Simulation summary

CO* → C* + O* on O-precovered Ir(211) (3.7 O/nm²), supercell area of 1.09 nm² by rev-vdW-DF2 (remark: this method missed its lab check on clean surfaces' barriers) → activation barrier from the adsorbed reactant 2.64 eV, reverse activation barrier from the separately adsorbed products 0.72 eV, energy of the transition state relative to the gas-phase reactant 0.59 eV, energy of the transition state less that on the clean surface, both relative to the gas 0.97 eV